Formula & Space group & System & Method & Remark & DOS within ~0.4 eV of E$_F$ [states/eV per atom] \\
\hline
NbSSe & Pm & neutral Nb vacancy (next to 4 S and 2 Se), 36-atom cell & PBE+D3(BJ) & doubtful: it relaxed to a cell whose proportions differ from the given one's by over 8% & 0.554 \\